Simulation summary

crystal; space group; method; remark; formation energy [eV/atom]
Fe5Ga; Cmmm; r2SCAN+rVV10; doubtful: it includes the strain energy of another functional's geometry; -0.07